Computed values

* alpha-Si$_3$N$_4$ (P31c, No. 159): DFT-r2SCAN n$_o$ 2.008, n (E ∥ c) 1.996; vs experiment: refractive index 2.05 (α, at 589 nm, in the basal plane), refractive index 2.02 (α, single crystal, at 589 nm, along c, immersion)
* HgMgSe$_2$ (P3m1, No. 156): r2SCAN+SOC (remark: The undoped crystal's own electrons and holes change the coefficient by 10 μV/K or more up to 10¹⁸ per cm³ at 600 K and up to 10¹⁹ at 900 K, and the second set's often at heavier doping and lower temperature too. Those values, of which some even have their sign reversed, hang on the gap, and on giving electrons and holes the same relaxation time. r2SCAN usually makes a gap too narrow. HSE06 gives these bands a gap of 1.03 eV) thermopower S (undoped, T = 600 K) -426 uV/K, thermopower S (undoped, T = 900 K) -285 uV/K
* Cs$_2$Te$_3$ (Cmc2$_1$, No. 36), n-type carriers: HSE06+SOC 300 K Seebeck coefficient when doped to 1e+18 carriers per cubic centimeter -445 uV/K, 300 K Seebeck coefficient when doped to 1e+19 carriers per cubic centimeter -251 uV/K, 300 K Seebeck coefficient when doped to 1e+20 carriers per cubic centimeter -91 uV/K, 300 K Seebeck coefficient when doped to 1e+21 carriers per cubic centimeter -16 uV/K
* Cr$_2$BaO$_4$ (Pmmn, No. 59): r2SCAN+U mean Ba on-site force constant 113 N/m, mean Cr on-site force constant 350 N/m, mean O on-site force constant 201 N/m
* L12 Pd$_3$Fe (Pm$\bar{3}$m, No. 221): DFT-r2SCAN rms vibrational amplitude of iron along a single axis at T = 298 K 0.077 Å, rms vibrational amplitude of palladium along a single axis at T = 298 K 0.078 Å
* CaP (P-6m2): DFT-r2SCAN (remark: signs depend on the cell's orientation) r$_{22}$^el 1.10 pm/V
* Ca2(Se2O5)(SeO3) (P-1), at 300 K: DFT-r2SCAN κ$_L$ ∥ a (within one 100 nm grain) 1.4 W/m·K, lattice thermal conductivity κ$_L$ of an individual 100 nm crystallite along the b axis 0.90 W/m·K, κ$_L$ along c in a single 100 nm grain 1.3 W/m·K
* LaAgOS (P4/nmm): DFT-r2SCAN root-mean-square displacement of sulfur along the c axis at 298 K 0.096 Å, u$_{rms}$ of S perpendicular to c at 298 K 0.103 Å
* Sc$_2$GeTe$_4$ (C2/m, No. 12), holes: r2SCAN+SOC (remark: The undoped crystal's own electrons and holes change the coefficient by 10 μV/K or more up to 10¹⁹ per cm³ at 600 K and up to 10²⁰ at 900 K, and the second set's often at heavier doping and lower temperature too. Those values, of which some even have their sign reversed, hang on the gap, and on giving electrons and holes the same relaxation time. r2SCAN usually makes a gap too narrow. HSE06 gives these bands a gap of 0.66 eV) highest power factor normalised by the relaxation time at 300 K with a Seebeck coefficient of magnitude no less than 100 microvolts per K 5.9 ×10¹⁰ W/(m K² s)
* AlCaNaF$_6$ (P321, No. 150), n-type carriers: r2SCAN+SOC 600 K Seebeck coefficient when doped to 1e+18 carriers per cubic centimeter -514 uV/K, 600 K Seebeck coefficient when doped to 1e+19 carriers per cubic centimeter -318 uV/K, 600 K Seebeck coefficient when doped to 1e+20 carriers per cubic centimeter -140 uV/K
* MgS (R3m, No. 160), n-type carriers: HSE06+SOC 300 K Seebeck coefficient when doped to 1e+20 carriers per cubic centimeter -38 uV/K
* monoclinic NbDyO$_4$, absolute temperature 300 K: DFT-r2SCAN cubic anharmonic force as a percentage of the harmonic force at classical thermal displacements 14, percentage share of four-phonon interactions in the scattering of heat-conducting phonons 7, off-diagonal contribution to lattice thermal conductivity in percent 8
* HgCu$_2$SiS$_4$ (I$\bar{4}$2m, No. 121): HSE06+SOC undoped Seebeck coefficient at 900 K in the density-of-states scattering model -853 uV/K
* Cs2SnF6 (P-3m1): DFT-HSE06 ε$_∞$ 2.16, n 1.47, birefringence 0.019, reflectance R (hν < E$_g$) 0.036, electronic contribution to the polarizability 11.5 Å³ per formula unit
* hexagonal BaBr$_2$: r2SCAN+rVV10 mean vibrational wavenumber of the Ba sublattice 80 cm-1, mean vibrational wavenumber of the Br sublattice 92 cm-1
* CaLu2O4 (Pnma): DFT-r2SCAN (remark: without LO-TO splitting) ω$_{max}$(Γ) 664 cm-1
* NaSi$_3$BO$_8$ (P$\bar{1}$, No. 2), n-type carriers: r2SCAN+SOC 300 K Seebeck coefficient when doped to 1e+18 carriers per cubic centimeter -407 uV/K, 300 K Seebeck coefficient when doped to 1e+19 carriers per cubic centimeter -216 uV/K, 300 K Seebeck coefficient when doped to 1e+20 carriers per cubic centimeter -70 uV/K
* Sn$_2$BaS$_3$ (P2$_1$/m, No. 11): HSE06+SOC σ/τ (undoped, 900 K) 6.5e-05 ×10¹⁸ per Ω m s
* KIO$_2$F$_2$ (Pca2$_1$, No. 29): DFT-r2SCAN largest longitudinal piezoelectric stress constant 0.56 C/m2, highest longitudinal piezoelectric charge constant d 24.9 pC/N, maximum piezoelectric strain constant in shear 28.9 pC/N, magnitude of the hydrostatic piezoelectric coefficient d$_h$ 12.7 pC/N, maximum longitudinal piezoelectric voltage coefficient 415 mV m/N, (k_t²)_max 14.7 %
* SrGa2Si2O8 (C2/c): DFT-r2SCAN rms vibrational amplitude of strontium along a single axis at T = 298 K 0.116 Å, rms vibrational amplitude of gallium along a single axis at T = 298 K 0.084 Å, rms vibrational amplitude of silicon along a single axis at T = 298 K 0.083 Å, rms vibrational amplitude of oxygen along a single axis at T = 298 K 0.114 Å
* RbTlO2 (R-3m): DFT-r2SCAN specific isochoric heat capacity c$_v$ at T = 298 K 0.278 kJ/(kg K)
* GaNa$_3$S$_3$ (P2$_1$/c, No. 14): DFT-r2SCAN electron Fröhlich coupling constant 2.07, electron polaron binding energy 63 meV, polaron mass for electrons 0.46 m₀, hole Fröhlich coupling constant 5.31, polaron binding energy E$_p$ (holes) 171 meV, mean polar LO phonon energy 29 meV
* Ba$_2$TeO$_5$ (C2, No. 5): DFT-r2SCAN wavenumber ν̃ of the most intense IR line 692 cm-1, intensity of the strongest infrared line 714 km/mol, sum of IR intensities 3839 km/mol, ω$_{LO}$,max 753 cm-1
* Ag$_2$GeSiTe$_4$ (Fmm2, No. 42): r2SCAN+SOC (remark: The undoped crystal's own electrons and holes change the coefficient by 10 μV/K or more up to 10¹⁸ per cm³ at 300 K, up to 10¹⁹ at 600 K and up to 10²⁰ at 900 K, and the second set's often at heavier doping and lower temperature too. Those values, of which some even have their sign reversed, hang on the gap, and on giving electrons and holes the same relaxation time. r2SCAN usually makes a gap too narrow. HSE06 gives these bands a gap of 0.41 eV) undoped thermopower at 300 K with ∇T along c -19 uV/K, undoped thermopower at 600 K with ∇T along c -12 uV/K, undoped thermopower at 900 K with ∇T along c -17 uV/K
* CaSr$_2$AsN (Imma, No. 74), n-type carriers: r2SCAN+SOC (remark: The undoped crystal's own electrons and holes change the coefficient by 10 μV/K or more up to 10¹⁸ per cm³ at 900 K, and the second set's often at heavier doping and lower temperature too. Those values hang on the gap, and on giving electrons and holes the same relaxation time. r2SCAN usually makes a gap too narrow. HSE06 gives these bands a gap of 1.09 eV) 900 K Seebeck coefficient when doped to 1e+18 carriers per cubic centimeter -404 uV/K, 900 K Seebeck coefficient when doped to 1e+19 carriers per cubic centimeter -299 uV/K, 900 K Seebeck coefficient when doped to 1e+20 carriers per cubic centimeter -148 uV/K
* Ag2CdSiTe2Se2 (Fmm2): r2SCAN+SOC (remark: The undoped crystal's own electrons and holes change the coefficient by 10 μV/K or more up to 10¹⁸ per cm³ at 600 K and up to 10¹⁹ at 900 K, and the second set's often at heavier doping and lower temperature too. Those values, of which some even have their sign reversed, hang on the gap, and on giving electrons and holes the same relaxation time. r2SCAN usually makes a gap too narrow. HSE06 gives these bands a gap of 0.91 eV) intrinsic electron or hole concentration at 300 K 8.9e+14 per cm³, intrinsic electron or hole concentration at 600 K 2.3e+17 per cm³, intrinsic electron or hole concentration at 900 K 2.1e+18 per cm³
* HoPdBi (F-43m), electrons: r2SCAN+SOC (remark: The undoped crystal's own electrons and holes change the coefficient by 10 μV/K or more up to 10¹⁹ per cm³ at 300 K, up to 10²⁰ at 600 K and up to 10²⁰ at 900 K, and the second set's often at heavier doping and lower temperature too. Those values hang on the gap, and on giving electrons and holes the same relaxation time. In the DFT code and without spin-orbit coupling, HSE06 gives these bands a gap of 0.15 eV) 300 K Seebeck coefficient when doped to 1e+18 carriers per cubic centimeter -61 uV/K, 300 K Seebeck coefficient when doped to 1e+19 carriers per cubic centimeter -202 uV/K, 300 K Seebeck coefficient when doped to 1e+20 carriers per cubic centimeter -194 uV/K, 300 K Seebeck coefficient when doped to 1e+21 carriers per cubic centimeter -54 uV/K
* LaMgZn2In (I-4m2): DFT-r2SCAN electron-phonon coupling strength 0.36, share of the total EPC constant due to the three lowest-frequency phonon branches 28 %, superconducting transition temperature 0.00 K, anisotropic superconducting transition temperature 0.00 K, phonon-enhanced Sommerfeld coefficient 7.4 mJ/(K² mol of formula units), spin-summed Fermi-level DOS 0.46 per eV per atom
* RhCrAs (P$\bar{6}$2m, No. 189): DFT-r2SCAN mean vibrational wavenumber of the Cr sublattice 165 cm-1, mean vibrational wavenumber of the Rh sublattice 151 cm-1, mean vibrational wavenumber of the As sublattice 192 cm-1
* Sn$_2$La$_2$O$_7$ pyrochlore, absolute temperature 600 K: DFT-r2SCAN lattice thermal conductivity κ$_L$ 3.8 W/m·K, lattice thermal conductivity κ$_{pure}$ of isotopically pure material 3.8 W/m·K, lattice contribution to the thermal conductivity with 100 nm grains 2.6 W/m·K, thermal diffusivity α (lattice only) 1.4 mm²/s, C$_V$ 2.77 MJ/(m³ K), anharmonic phonon linewidth as a percentage of phonon frequency (weighted by heat capacity) 4.4
* ThSnI6 (P-31c): r2SCAN+rVV10 rms vibrational amplitude of thorium along a single axis at T = 0 K 0.037 Å, rms vibrational amplitude of tin along a single axis at T = 0 K 0.050 Å, rms vibrational amplitude of iodine along a single axis at T = 0 K 0.052 Å
* CdMg$_3$O$_4$ (Pmn2$_1$, No. 31), holes: r2SCAN+SOC 900 K Seebeck coefficient when doped to 1e+18 carriers per cubic centimeter 859 uV/K, 900 K Seebeck coefficient when doped to 1e+19 carriers per cubic centimeter 661 uV/K, 900 K Seebeck coefficient when doped to 1e+20 carriers per cubic centimeter 462 uV/K, 900 K Seebeck coefficient when doped to 1e+21 carriers per cubic centimeter 265 uV/K